Task: estimate the RPBE result for P at the Σ11 (332)[1-10] symmetric tilt grain boundary in bcc Mo (one solute atom per 0.93 nm²) (remark: the same calculation in r2SCAN missed its lab check).
Answer: segregation energy at the most stable site, relative to a substitutional site in bulk Mo (negative = favorable segregation) -1.32 eV